{"formula": "am-InGaZnO4", "case": "O atom (bonded to 2 Ga and 1 Zn; 3.50 Å from the defect) at an O vacancy holding one H (charge -1; as H on metal; the missing O was bonded to 1 In and 3 Zn; nearest metals Zn at 1.7 Å, Zn at 1.9 Å, Zn at 2.6 Å, In at 3.1 Å and Ga at 3.3 Å)", "xc": "r2SCAN meta-GGA", "remark": "such values missed their lab check; a learned potential made the glass; metals trap two of the electrons, and in HSE06 such forms are almost never as stable as charge +1", "¹⁷O quadrupole coupling C_Q (eQV_zz/h) [MHz]": 5.20, "ηQ": 0.13}